Calculated properties

| crystal | symmetry | theory | result |
|---|---|---|---|
| NiCu7 | R-3m | r2SCAN | width of the hyperbolic range of photon energy 0.00 eV; chroma C* 7; lightness L* 85; redness a* 0.00; yellowness b* 7; least plasma energy over polarisations 7.10 eV |
| tetragonal Hg4TeSe2S | I-42m | r2SCAN+rVV10 | width of the hyperbolic range of photon energy 0.00 eV; chroma C* 5; lightness L* 66; redness a* -3; yellowness b* 4.2; share of sunlight that a flat surface absorbs 68 % |
| Fe5Pt | Cmmm | r2SCAN | width of the hyperbolic range of photon energy 0.00 eV; chroma C* 5; lightness L* 80; redness a* 1; yellowness b* 5; least plasma energy over polarisations 6.14 eV |
| Ga5Ge | Cmmm | r2SCAN | width of the hyperbolic range of photon energy 0.00 eV; chroma C* 1; lightness L* 96.1; redness a* 0.00; yellowness b* -1; least plasma energy over polarisations 10.78 eV |